bare Cu(111), reaction Ru(EtCp)2 → C14H17Ru* + H* (by C-H scission; Ru(EtCp)2 = bis(ethylcyclopentadienyl)ruthenium) at a full inhibitor layer of diethyl sulfide (bound by Et2S → C4H9S* + ½ H2; 2.7 per nm²), less one molecule per cell,, 1.48 nm² cell, gas at 10 Pa by transition-state theory on optB88-vdW//r2SCAN+rVV10 (remark: not checked against measurements; assumes that the H is carried off; the inhibitors move aside, over an unknown barrier; with estimated vibrations) → log10 of the site-normalised net rate (s⁻¹) at 150 °C, parallel reactions not considered -4.6, log10 of the site-normalised net rate (s⁻¹) at 250 °C, parallel reactions not considered -3.8, log10 of the site-normalised net rate (s⁻¹) at 350 °C, parallel reactions not considered -3.2